{"compound": "cubic ScPd2Pb", "space_group": "Fm-3m", "system": "neutral antisite scandium on the palladium sublattice, 32-atom cell, from the pure elements", "method": "r2SCAN meta-GGA", "formation energy [eV]": 0.77}
{"compound": "MoWAu4", "space_group": "Amm2", "method": "mBEEF", "D(E) averaged from about 0.4 eV below to about 0.4 eV above EF [states/eV per atom]": 0.757}
{"compound": "monoclinic CsKLaBiSe4", "space_group": "P2/m", "method": "HSE06 hybrid DFT", "volume per atom [Å3/atom]": 33.8}
{"compound": "Ti5Si3", "space_group": "P63/mcm", "system": "Al substituting for Si, 1 in 18", "method": "HSE06 hybrid DFT", "substitutional energy [eV]": 1.47}
{"compound": "MnTe2S6", "space_group": "C2/m", "method": "r2SCAN meta-GGA", "maximum atom-resolved spin moment [μ_B]": 3.062}
{"compound": "PtAg3", "space_group": "Pm-3m", "system": "Mg substituting for Ag, 1 in 24", "method": "vdW-DF-cx", "remark": "doubtful: it includes the strain energy of another functional's geometry", "substitutional energy [eV]": -1.55}
{"compound": "hexagonal Ni2Si", "space_group": "P-62m", "method": "r2SCAN meta-GGA", "unit-cell parameter a [Å]": 6.377, "unit-cell edge length c [Å]": 2.735, "crystal density [g/cm^3]": 7.524, "⟨dNN⟩ [Å]": 2.323, "shortest nearest-neighbor distance [Å]": 2.285, "experiment": "Ni2Si (orthorhombic, Pnma): density = 7.51 g/cm³ (calculated from X-ray lattice constants)"}
{"compound": "trigonal Y2Pt4InGa", "space_group": "P-3m1", "system": "(10-10) surface, 7.7 Å film", "method": "HSE06 hybrid DFT", "calculated band gap [eV]": 0.00}
{"compound": "Pt3Bi2Se2", "space_group": "I213", "system": "Te substituting for Se, 1 in 8", "method": "optB88-vdW", "D(E) averaged from about 0.4 eV below to about 0.4 eV above EF [states/eV per atom]": 0.279}
{"compound": "cubic Ca2AuGa", "space_group": "Fm-3m", "method": "r2SCAN meta-GGA", "unit-cell parameter a [Å]": 7.252, "crystal density [g/cm^3]": 6.041, "⟨dNN⟩ [Å]": 3.140, "shortest nearest-neighbor distance [Å]": 3.140}
{"compound": "Ni2Au3CuSn6", "space_group": "P-31m", "system": "(11-20) surface, 10.7 Å film", "method": "HSE06 hybrid DFT", "remark": "doubtful", "D(E) averaged from about 0.2 eV below to about 0.2 eV above EF [states/eV per atom]": 0.418}
{"compound": "monoclinic Ca2Sn2TeSeO12", "space_group": "C2", "method": "r2SCAN meta-GGA", "remark": "doubtful", "reciprocal of the direction-averaged inverse hole effective mass [m_0]": 4.689}
{"compound": "orthorhombic BaCa2Au2", "space_group": "Cmc21", "system": "neutral antisite calcium on the barium sublattice, 30-atom cell", "method": "BEEF-vdW", "D(E) averaged from about 0.4 eV below to about 0.4 eV above EF [states/eV per atom]": 0.687}
{"compound": "tetragonal Pb4SnTe5", "space_group": "I4/mmm", "system": "(110) surface, 9.6 Å film", "method": "r2SCAN meta-GGA", "E_surf [J m⁻²]": 0.25}
{"compound": "HfPtSi", "space_group": "Pnma", "system": "Ir substituting for Pt, 1 in 8", "method": "r2SCAN meta-GGA", "substitutional energy [eV]": 0.05}
{"compound": "cubic Ba6HfO8", "space_group": "Fm-3m", "method": "DFT (PBEsol)", "calculated maximum gap around the Fermi energy [eV]": 2.560, "calculated energy of the lowest unoccupied state relative to the highest occupied state [eV]": 2.560}